When calcium zinc fluoride (Ca3ZnF8) in Pm-3m is calculated with rSCAN (remark: doubtful: it includes the strain energy of another functional's geometry), the ΔE_mix vs. Fm-3m CaF2 and Fm-3m ZnF2 is 30.09 meV per atom.